First-principles data

[SevenNet-l3i5 (machine-learned potential)] cubic Ga₄Ni₄NbTa₃ in P-43m: formation energy = -0.28 eV/atom
[r2SCAN+D3(BJ)] Cd2Cl3Br in Pmm2: formation energy = -1.32 eV/atom
[optB86b-vdW] rhombohedral TiCaSb₂ in R3m (remark: doubtful: it includes the strain energy of another functional's geometry): formation energy = -0.65 eV/atom
[DFT-HSE06] CrB-type NbB (remark: doubtful: it includes the strain energy of another functional's geometry): formation energy = -0.93 eV/atom